| crystal | symmetry | system | theory | remark | result |
|---|---|---|---|---|---|
| Cu(111) (clean surface) | - | ordered monolayer of the alkyne C10H18 (R-C≡CH → RCC* + ½ H2, R = octyl), 3.64 molecules per nm², 1 per cell | BEEF-vdW on rev-vdW-DF2 geometries | this kind of calculation missed its lab check; such changes were mostly too negative | change in work function after coating (Δφ) -1.63 eV |
| bare Ru(0001) versus amorphous SiO2 with 4.1 OH per nm² | - | initial uptake of (2,4-dimethylpentadienyl)(ethylcyclopentadienyl)ruthenium after the inhibitor bis(dimethylamino)dimethylsilane (100 Pa; a layer with a one-molecule gap in each cell wherever it stays), precursor at 10 Pa | transition-state theory on r2SCAN+rVV10 (no better than guessing on published processes) | this method missed its lab check on sticking probabilities; first steps on ideal surfaces, not a film's selectivity; one patch of a glass that a learned potential made; the slab has a lower form; this approach missed its lab check on selectivity; uptake on Ru(0001) may be too high; uptake on SiO2 is rough | log10[uptake rate on Ru(0001) / uptake rate on SiO2] at 150 °C 12.7; log10[uptake rate on Ru(0001) / uptake rate on SiO2] at 250 °C 10.1; log10[uptake rate on Ru(0001) / uptake rate on SiO2] at 350 °C 8.7 |
| InGaZnO4 | P2/m, no. 10 | substitutional W impurity at the In site neighboring a missing Ga atom (W_In–v_Ga), Ga and Zn ordered in rows, charge +2, spin 1, on the In site with 6 O at a mean 2.19 Å, about C1 symmetry, nucleus: O with 1 Ga at 1.88 Å and 1 Zn at 1.98 Å, 3.6 Å from the atom with the most spin | PBEsol on HSE06 geometries | - | ¹⁷O isotropic hyperfine coupling constant -11.1 MHz; uniaxial hyperfine constant b of the oxygen-17 nucleus (A∥ = a + 2b) -40.4 MHz; oxygen-17 quadrupole coupling constant (QCC) -8.05 MHz; ∫(ρ↑ − ρ↓) dV over the atom's Voronoi cell 0.554 electrons |
| alpha-quartz SiO2 | - | substitutional P impurity at the Si site neighboring H in an interstitial position (P_Si–H_i), charge -1, spin 1/2, about C1 symmetry, nucleus: O with 2 Si at 1.61 Å, 3.78 Å from the atom with the most spin | r2SCAN on HSE06 geometries | this charge is never the stable one | oxygen-17 quadrupole coupling constant (QCC) -5.21 MHz; ∫(ρ↑ − ρ↓) dV over the atom's Voronoi cell 0.015 electrons |
| monoclinic HfO2(001) after amination, with 3.8 bridging NH2 and 3.8 bridging OH per nm² | - | etch step *Hf + *OH + HBr(g) → *Hf-Br + H2O(g) (HBr turning OH into H2O), 1.06 nm² cell | transition-state theory on r2SCAN+rVV10 | not checked against measurements; a lower path may exist; the products lie above the transition state; the surface is metastable, as it has a lower form | log10 of the rate of passing over the activation barrier in s⁻¹ per available site, gas reactant at 1 Torr, 600 °C 4.0 |
| gas-phase reaction cyclo[CH(SiH3)CHCHCHCH] → cyclo[C(SiH3)CHCHCHCH] + H | - | - | ωB97M-V//PBE0-D3(BJ) | not checked against measurements | reaction enthalpy at 298 K 350.1 kJ mol⁻¹ |
| bcc W(110)/N (12.3 atoms/nm²)/bcc W(110) interface | - | listed from the bottom up, close-packed rows parallel | DFT (r2SCAN) | an idealized interface | Q_Bader/A of the N -18.7 e/nm² |
| LuZnSn2 | P4/nmm, no. 129 | r2SCAN structure | r2SCAN + Boltzmann transport with a constant mean free path | not checked against measurements | orbital contribution to the transverse MR ratio (3-axis avg., B·λ = 100 T·nm) 3.2 %; orbital contribution to the transverse MR ratio (3-axis avg., B·λ = 1000 T·nm) 70 %; relative resistivity change from orbital motion in a longitudinal magnetic field, averaged over three axes at Bℓ = 100 T nm 2.0 %; relative resistivity change from orbital motion in a longitudinal magnetic field, averaged over three axes at Bℓ = 1000 T nm 38 % |